First-principles data

| Formula | Symmetry | Case | Method | Result |
|---|---|---|---|---|
| TiTaC2 | I41/amd | O substituting for C, 1 in 16 | SevenNet-0 (machine-learned potential) | substitution energy -2.98 eV |
| Pd<sub>3</sub>Ni<sub>3</sub>GeSi<sub>5</sub> | P4mm | - | SOGGA | density of states within about 0.4 eV of the Fermi level 0.311 states/eV per atom |
| Sc<sub>4</sub>Ni<sub>3</sub>PtSe<sub>14</sub> | R-3m | - | PET-OMat-S (machine-learned potential) | bulk modulus 82 GPa |
| NiTi | Pnma | (1 0 0)-oriented surface, t<sub>film</sub> = 10.2 Å | PBEsol | work function 3.36 eV |
| LiBaP | P63/mmc | (11-20) surface, 11.2 Å film | WC | ionization energy 3.00 eV |
| ZrGa<sub>2</sub>Al | I-4m2 | (1 0 0)-oriented surface, t<sub>film</sub> = 3.9 Å | r2SCAN+SOC | computed band gap 0.00 eV |
| Au8Cu | I4/mmm | neutral O interstitial, 27-atom cell | r²SCAN | density of states within about 0.4 eV of the Fermi level 0.258 states/eV per atom |
| Sc<sub>3</sub>Zn<sub>2</sub>Ga | P4/mmm | (1 1 0)-oriented surface, t<sub>film</sub> = 9.3 Å | PBEsol | work function 3.93 eV |